First-principles data

[DFT (r2SCAN)] In-Ga-Zn oxide (amorphous, 2:1:2 metal atomic ratio), In atom (with a share of the trapped electrons; neighbours O at 2.02, 2.11, 2.12 and 2.19 Å; nearest metal Zn at 2.96 Å; 2.21 Å from the defect) at an O vacancy holding one H (charge -1; as H on metal; the missing O was bonded to 3 In and 1 Ga; nearest metals Ga at 1.6 Å, In at 2.2 Å, In at 2.4 Å, In at 2.5 Å and Ga at 3.4 Å) (remark: a learned potential made the glass; the structure isn't a minimum in HSE06; it may ionize in a larger cell; metals trap two of the electrons, and in HSE06 such forms are almost never as stable as charge +1): n_s(defect) − n_s(no defect) within the same atom's sphere = 0.05